compound	space group	method	remark	top zone-centre optical mode [1/cm]
GaNi2Sc4Ge4	C2/m	PBEsol	without LO-TO splitting	284